crystal; symmetry; functional; average Bader volume per Ba atom [Å³]; average Bader volume per Ag atom [Å³]; average Bader volume per Sb atom [Å³]; average Bader volume per As atom [Å³]
Ag4As3Ba2Sb; P-4m2; r2SCAN meta-GGA; 26.6; 21.1; 28.2; 25.9